Calculated properties

According to r2SCAN+rVV10, the band of the O-H stretch of weakly hydrogen-bonded OH bonded to Si (3 modes per cell) at the reacting site before the step O-HfBr3* + H2O → O-HfBr2(OH)* + HBr (earlier: HfBr4 binds at O-H and loses Br as HBr) on α-cristobalite SiO2(101) surface with 4.9 single silanol groups per nm² (slab model with a cell area of 1.6 nm²) has an avg. bond length (stretching bonds) of 0.964 Å, a bond-projected interatomic force constant in Cartesian coordinates of 48.7 eV/Å² and a dHB(H···Br/O) of 2.54 Å.

At the r²SCAN level, an O atom (neighbours In at 2.12 Å (which has 6 O), In at 2.13 Å (5 O), In at 2.17 Å (6 O), In at 2.17 Å (6 O)) in a-In2O3 (sample 6, generated by quenching, no defect introduced) (remark: not checked against measurements; a learned potential made the glass) shows an initial-state O 1s core-level binding energy shift relative to the O average in the defect-free film of -0.06 eV.

At the PBE0-D3(BJ)/SMD//B3LYP-D4 with no outer waters level, the aqueous conversion of [Zr(HPO4)(OH)(H2O)4]⁺ (pentagonal bipyramidal, singlet, ligand bound by 2 phosphoryl O, protonated at phosphoryl O) to [Zr(HPO4)(OH)(H2O)5]⁺ (dodecahedral, singlet, ligand bound by 2 phosphoryl O, protonated at phosphoryl O) (balanced by liquid water; ligand, in any protonation state: phosphate) (remark: not checked against measurements) shows a standard Gibbs free energy change at 25 °C of 23.8 kJ mol⁻¹.

At the rev-vdW-DF2 level, the reaction Mo((CH3)3CNH)((CH3)3CN)N* + H* → Mo((CH3)3CN)N* + (CH3)3CNH2* on Mo/N-terminated β-Mo2N(001) (remark: this method puts whole depositions too far uphill; the program warned about an electronic state) shows a ΔE of reaction with adsorbates at infinite separation of 0.82 eV.

According to harmonic transition-state theory on r2SCAN+rVV10//rev-vdW-DF2, the reaction Ir(acac)3* → Ir(CH3C(O)CC(CH3)O)(acac)2* + H* on Ir(211) precovered with 5.5 NH per nm² (1.82 nm² cell, acac: acetylacetonate) (remark: the same calculation in rev-vdW-DF2 missed its lab check on clean surfaces' barriers; the layer rearranges into a higher form than its reference, and a lower one may exist; the search may have missed a lower arrangement of the layer; may be too fast, as any rise to the separated fragments isn't counted) has a log10 k_fwd (s⁻¹) at 200 °C of 5.0, a log10 k_fwd (s⁻¹) at 300 °C of 6.4 and a log10 k_fwd (s⁻¹) at 400 °C of 7.4.

According to RPBE//rev-vdW-DF2, the reaction Rh(EtCp)(chd)* + O* → Rh(EtCp)* + cyclo[CH(O)CHCH2CH2CHCH]* on Rh(211) precovered with 7.9 O per nm² (1.78 nm² cell, chd: 1,3-cyclohexadiene) (remark: the layer rearranges into a higher form than its reference, and a lower one may exist; an adsorbate's ring lies on the surface, and has nearly left its metal; the barrier may be too high, as the path starts above the reactants' lowest state; the barrier may be too low, as DFT didn't follow the whole path; DFT didn't follow the whole path) has a transition-state energy relative to the separately adsorbed reactants of 2.98 eV.

According to RPBE, the Σ3 (110) twist grain boundary in bcc Mo (tension normal to the boundary at 0 K, lateral lattice fixed, 39-site bicrystal, minimum width 2.7 Å, boundary spacing 15 Å, 450 eV cutoff) (remark: not checked against measurements; usually a few % past an instability) has a theoretical tensile strength from the maximum of the normal stress–strain curve of 36.9 GPa.

According to optB86b-vdW on r2SCAN geometries, interstitial Re (Re_{i}) diffusion in MoSi2 (molybdenum disilicide) (space group No. 139) (remark: not checked against measurements; may not be converged with the cell's size) has a solution energy at the highest saddle point, relative to bulk Re of 8.48 eV.

According to DD-PBE0 on HSE06 geometries, the O-S pair (O_{C}–S_{C}) in 4H-silicon carbide (4H polytype, charge +1, spin 1/2, on the hexagonal site of C and the hexagonal site of C, about C1 symmetry, nucleus: O with 3 Si at 1.77 to 1.87 Å, part of the defect, 1.81 Å from the atom with the most spin) (remark: probably depends on the cell's size; sensitive to the k-mesh) has an isotropic ¹⁷O HFCC of -92.6 MHz, an axial component of the ¹⁷O hyperfine tensor, (A∥ − A_iso)/2 of -1.47 MHz, a ¹⁷O quadrupole coupling constant of 6.52 MHz and an integrated spin magnetization in the atom's Voronoi volume of 0.025 electrons.

At the r2SCAN ΔSCF level, an O atom (neighbours Ga at 1.93 Å (which has 4 O), Zn at 2.01 Å (4 O), Zn at 2.08 Å (4 O), In at 2.18 Å (5 O); 2.56 Å from the defect) at an O vacancy holding two H (charge 0; as two H on metals; the missing O was bonded to 3 In and 1 Ga; nearest metals Ga at 1.9 Å, In at 2.3 Å, In at 2.4 Å, In at 2.8 Å and Zn at 3.3 Å) in reduced-density amorphous InGaZnO4 (ρ = 5.53 g cm⁻³) (remark: not checked against measurements; a learned potential made the glass; includes a lasting rearrangement of the glass) shows an EB(O 1s) − ⟨EB(O 1s, defect-free film)⟩ of -0.33 eV.

According to r2SCAN on HSE06 geometries, Hg on Si's site in beta-Si3N4 (space group P63/m) (charge -3, spin 1/2, about Cs symmetry, nucleus: Si with 4 N at 1.65 to 1.77 Å, 2.9 Å from the atom with the most spin, mean of 2 alike) (remark: this charge is never the stable one) has an integrated spin magnetization in the atom's Voronoi volume of -0.001 electrons.

At the r²SCAN level, the recoil ejection of F from the surface of initially bare MgO(100), then modified (O replaced by 2 F: 5.7 per nm²) (kick along the outward normal to the F atom, which has 3 F-Mg bonds to the surface and is outermost, 1.41 nm² cell at 0 K) shows an average F-Mg bond length to the surface before the kick of 2.04 Å, a q(F) of the kicked atom (Bader partitioning, before recoil) of -0.87 e and a mean Bader charge on the bonded Mg neighbors before the kick of 1.68 e.